crystal & symmetry & system & theory & remark & E$_{form}$ [eV] \\
\hline
NbTiZr$_4$N$_6$ & P3m1, No. 156 & neutral vacant Ti site (Va$_{\mathrm{Ti}}$), 48-atom cell, from the pure elements & r2SCAN+rVV10 & doubtful: it includes the strain energy of another functional's geometry & 2.9 \\
ZrTiSn2Se8 & P3m1 & neutral Se vacancy (site 8 of 8), 48-atom cell, from the pure elements & r2SCAN+D3(BJ) & - & 3.7 \\
Ta$_2$NbV$_2$C$_5$ & R3m, No. 160 & neutral antisite Nb on the Ta sublattice (Nb$_{\mathrm{Ta}}$) (site 2 of 2), 40-atom cell, from the pure elements & DFT (PBEsol) & - & 0.1 \\
Mg14MnGa & P-6m2 & neutral Ga-on-Mg antisite (next to 1 Ga, 10 Mg and 1 Mn), 48-atom cell, from the pure elements & MACE-MPA-0 (machine-learned potential) & - & -0.3 \\
ordered NbW$_{0.5}$Mo$_{0.5}$Se$_4$ & P3m1, No. 156 & neutral vacant Nb site (Va$_{\mathrm{Nb}}$) (site 2 of 2), 36-atom cell, from the pure elements & rVV10 & - & 4.1 \\
Al$_6$CuTa & P4/mmm, No. 123 & neutral interstitial O atom (O$_{\mathrm{i}}$), 32-atom cell, from the pure elements & HSE06 hybrid DFT & doubtful: it includes the strain energy of another functional's geometry & -3.0 \\
NbZr$_4$N$_5$ & R$\bar{3}$m, No. 166 & neutral interstitial C atom (C$_{\mathrm{i}}$), 30-atom cell, from the pure elements & r2SCAN meta-GGA & - & 3.8 \\
Rh$_9$TaSc$_2$ & P4/mmm, No. 123 & neutral vacant Sc site (Va$_{\mathrm{Sc}}$), 48-atom cell, from the pure elements & r2SCAN+SOC & doubtful: it includes the strain energy of another functional's geometry & 4.7 \\